First-principles data

Formula & Symmetry & System & Method & Remark & Formation energy [eV] \\
\hline
ordered MgGe0.5Si0.5O3 & #146 & neutral antisite Si on the Ge sublattice, 40-atom cell, chemical potentials of the pure elements & LDA & doubtful: it includes the strain energy of another functional's geometry & -2.80 \\
ordered Ge0.25Si0.75O2 & #65 & neutral Si vacancy (site 2 of 2), 24-atom cell, chemical potentials of the pure elements & r²SCAN & doubtful: it includes the strain energy of another functional's geometry & 15.05 \\
BiSb3Se4Te2 & - & neutral Se vacancy (site 3 of 4) in a sheet, 20-atom cell, chemical potentials of the pure elements & rev-vdW-DF2 & doubtful: it includes the strain energy of another functional's geometry & 1.28 \\
In3P2As & #156 & neutral antisite In on the P sublattice (site 2 of 2), 24-atom cell, chemical potentials of the pure elements & PET-OMat-S (machine-learned potential) & - & 2.10 \\
ordered WS1.25Se0.75 & #156 & neutral S vacancy (site 1 of 5), 36-atom cell, chemical potentials of the pure elements & PET-OMat-S (machine-learned potential) & doubtful: it includes the strain energy of another functional's geometry & 3.11 \\
GeBiScTe4 & - & neutral Te vacancy (next to 3 Ge and 3 Sc) in a sheet, 28-atom cell, chemical potentials of the pure elements & WC & doubtful: it includes the strain energy of another functional's geometry & 2.60 \\
Zr2S3Se & P-3m1 & neutral S vacancy (site 2 of 3), 36-atom cell, from the pure elements & PBE & doubtful: it includes the strain energy of another functional's geometry & 3.21 \\
KNa4Cl5 & C2/m & neutral O interstitial, 30-atom cell, from the pure elements & PBE & doubtful: it relaxed to a cell whose proportions differ from the given one's by over 8% & 1.13 \\